Calculated properties

Crystal & Space group & System & Theory & Remark & Surface energy γ [J/m^2] \\
\hline
(010) orthorhombic TaRu$_6$Ga$_5$ surface & Cmmm, No. 65 & 19.2 Å slab & r2SCAN meta-GGA & - & 1.93 \\
(10$\bar{1}$0) hexagonal Ti$_2$ZnAl$_3$ surface & P6$_3$/mmc, No. 194 & 4.4 Å slab & DFT (PBEsol) & - & 1.76 \\
(001) monoclinic Nb$_2$V$_2$C$_3$ surface & C2/m, No. 12 & 5.0 Å slab & PET-OMat-S (machine-learned potential) & - & 2.02 \\
Ca2Mg3Zn & P63/mmc & (10-10) surface, 5.3 Å film & DFT-LDA & doubtful: it includes the strain energy of another functional's geometry & 0.76 \\
(001) trirutile ZnTa$_2$O$_6$ surface & - & 4.6 Å slab & OFR2 & doubtful: it includes the strain energy of another functional's geometry & 2.85 \\
LiZrSe2 & P-3m1 & (10-10) surface, 9.6 Å film & HSE06 hybrid DFT & doubtful: it includes the strain energy of another functional's geometry & 0.53 \\
SnGe4Se2Te3 & R3m & (11-20) surface, 8.3 Å film & MACE-MPA-0 (machine-learned potential) & - & 0.15 \\
(110) tetragonal ordered In$_{0.5}$Ga$_{0.5}$Bi surface & I$\bar{4}$2d, No. 122 & 4.6 Å slab & DFT-LDA & doubtful: it includes the strain energy of another functional's geometry & 0.42 \\
(110) tetragonal Ti$_3$Fe$_2$Pd surface & P4/mmm, No. 123 & 6.1 Å slab & DFT (PBEsol) & - & 2.37 \\
(010) monoclinic In$_2$Ga$_3$P$_2$Sb$_3$ surface & Cm, No. 8 & 4.2 Å slab & DFT (PBEsol) & - & 0.45 \\
(100) tetragonal CaZn$_2$GaAl surface & I$\bar{4}$m2, No. 119 & 6.1 Å slab & r2SCAN meta-GGA & - & 1.09 \\
(110) orthorhombic Y$_4$AlSe$_2$ surface & Cmcm, No. 63 & 7.6 Å slab & HISS & doubtful: it includes the strain energy of another functional's geometry & 1.07 \\
(11$\bar{2}$0) rhombohedral ordered MgSe$_{0.5}$Te$_{0.5}$ surface & R$\bar{3}$m, No. 166 & 6.0 Å slab & MACE-MPA-0 (machine-learned potential) & - & 0.53 \\
(100) rhombohedral NiGaO$_3$ surface & R$\bar{3}$, No. 148 & 8.2 Å slab & r2SCAN meta-GGA & - & 1.83 \\
(0001) rhombohedral Fe$_6$Ga surface & R$\bar{3}$m, No. 166 & 17.1 Å slab & DFT (PBEsol) & - & 3.22 \\
(110) tetragonal Co$_2$CuAl$_3$ surface & P4/mmm, No. 123 & 10.0 Å slab & DFT (PBEsol) & - & 2.04 \\
(110) monoclinic RuBiSb surface & P2$_1$/c, No. 14 & 8.7 Å slab & DFT (PBEsol) & - & 1.29 \\
(010) orthorhombic NiAsS surface & Pca2$_1$, No. 29 & 11.2 Å slab & DFT-LDA & doubtful: it includes the strain energy of another functional's geometry & 1.05 \\
GaB2P3 & Imm2 & (100) surface, 10.1 Å film & N12 & doubtful: it includes the strain energy of another functional's geometry & 1.08 \\
(100) monoclinic Ba$_2$CoB$_2$O$_6$ surface & C2/m, No. 12 & 4.2 Å slab & r2SCAN+rVV10 & not the ground state; doubtful: it includes the strain energy of another functional's geometry & 0.91 \\
(100) orthorhombic Y$_3$Pt surface & Pnma, No. 62 & 7.0 Å slab & MACE-MPA-0 (machine-learned potential) & - & 0.91 \\
(111) cubic RhNi$_3$ surface & Pm$\bar{3}$m, No. 221 & 8.2 Å slab & r2SCAN+rVV10 & doubtful & 2.35 \\
(110) tetragonal Ga$_2$GeSe surface & I$\bar{4}$2d, No. 122 & 10.1 Å slab & vdW-DF-cx & doubtful: it includes the strain energy of another functional's geometry & 0.68 \\
(100) tetragonal PbTe$_3$ surface & P4/nmm, No. 129 & 6.7 Å slab & HSE12 & doubtful: it includes the strain energy of another functional's geometry & 0.23 \\